First-principles data

## β-ZrF₄ (100) surface, ligand transfer F* + GaCl3 → Cl* + GaFCl2, which hands Cl to a top Zr atom (originally bonded to 6 F), 1.54 nm² cell
r²SCAN+rVV10 results
Bader charge of the reacting Zr atom at the transition state: 2.84 e
Bader charge of the reacting F atom at the transition state: -0.75 e
Bader charge of the reacting Ga atom at the transition state: 1.79 e
Bader charge of the reacting Cl atom at the transition state: -0.60 e

## Ge(111), with one H on each top Ge atom, etch step (*Ge)GeCl3 + HF(g) → *GeH + GeCl3F(g) (HF breaking the last Ge-Ge back bond), 1.25 nm² cell
rev-vdW-DF2//r²SCAN+rVV10 results
remark: r2SCAN+rVV10 missed its lab check on barriers
activation barrier (from the adsorbed state): 2.15 eV
transition-state energy (relative to the separated reactants): 1.90 eV
reverse barrier (from the adsorbed products): 1.52 eV